DFT results

Sm₂KSb₃Se₈ [Pnma, no. 62]
functional: r2SCAN+rVV10
EFG Vzz (K): -0.49 ×10²¹ V/m²
ηQ(K): 0.96
magnitude of e²qQ/h at the K site: 0.715 MHz
highest nuclear quadrupole resonance frequency of potassium: 0.408 MHz

K₄H₅PO₁₆S₃ [P1, no. 1]
functional: r2SCAN shifted to the HSE06 gap
refractive index in the long-wavelength limit: 1.51
ion-clamped dielectric constant: 2.27
RI at 589 nm: 1.51
birefringence in the long-wavelength limit: 0.027
birefringence at 589 nm: 0.028
Vd: 88

La5Ir19P12 [P-62m]
functional: r2SCAN
shortest Ir–P distance: 2.24 angstrom
shortest La–P distance: 3.02 angstrom

IrIBr₆ [C2/m, no. 12]
functional: r2SCAN+rVV10
Ir 5d partial density of states at the Fermi level per eV per Ir atom: 1.15
I 5p partial density of states at the Fermi level per eV per I atom: 0.52
Br 4p partial density of states at the Fermi level per eV per Br atom: 0.60